Computed values

PET-OMat-S (machine-learned potential) gives L10 FeNi (+2% biaxial strain in the (001) plane) (remark: without LO-TO splitting) a highest phonon wavenumber at q = 0 (without LO–TO splitting) of 277 cm^-1. PBEsol predicts that AlBN2 in R3m (+1% uniaxial strain along [0001], other dimensions held) (remark: doubtful) has a directional harmonic mean hole mass ⟨1/mh*⟩⁻¹ of 0.695 m0. r2SCAN+D3(BJ) predicts that Ga8Te2Se3S3 in Cm has a ΔHf of -0.6 eV/atom. SevenNet-l3i5 (machine-learned potential) gives HgBe4Te5 in I-4m2, No. 119 a frequency of the lowest Γ-point optical mode (negative values denote imaginary frequencies) of 27.02 cm^-1. r2SCAN gives LiBSiO4 in I-4, No. 82 (on the lattice of LiBGeO4) a me* of 0.55 m0. PBE+D3(BJ) gives LiAsO3 (lithium metaarsenate) in R3m, No. 160 (remark: doubtful: the cell is unstable against strain in DFT) a C11 of 62.36 GPa, a C12 of 27.21 GPa, a C13 of -14.59 GPa, a C33 of 25.98 GPa and a C44 of -8.90 GPa. PBEsol predicts that γ′-Fe3PdN has a K0 of 217 GPa. PBEsol gives ordered Mg0.5Zn0.5O in P3m1, No. 156 (+2% biaxial strain in the (0001) plane) an average volume per atom of 12 A^3/atom. MACE-MPA-0 (machine-learned potential) predicts that CrCo2NiB4 in Pm, No. 6 has a K0 of 269 GPa. PBE gives La2GeMoN4 in P-6m2, No. 187 an average volume per atom of 15 A^3/atom. r2SCAN gives a sheet of BiScSeTe2 (remark: doubtful) a valence band maximum below the vacuum level of 6.3 eV. PBEsol gives ordered Ge1.5Si1.5N4 in Pm, No. 6 (+2% biaxial strain in the (010) plane) a longest N bond length in the first coordination shell of 1.899 Å and a strain perpendicular to the (010) plane of -0.781 %. WC predicts that Sr2PdO3 in Immm, No. 71 (+2% uniaxial strain along [001], other dimensions held) has a frequency of the lowest Γ-point optical mode (negative values denote imaginary frequencies) of -163.1 cm^-1. SevenNet-0 (machine-learned potential) gives HgPbSSe in Pmm2, No. 25 a frequency of the lowest Γ-point optical mode (negative values denote imaginary frequencies) of 11.12 cm^-1. r2SCAN+SOC gives GaAl2AsSb2 in Cm a ΔHf of -0.3 eV/atom. PBEsol predicts that CdSbS2Br in C2/m, No. 12 (+3% uniaxial strain along [100]) has a frequency of the lowest Γ-point optical mode (negative values denote imaginary frequencies) of 32.42 cm^-1, a mean high-frequency relative permittivity of 8.995 and a directionally averaged long-wavelength refractive index of 2.999.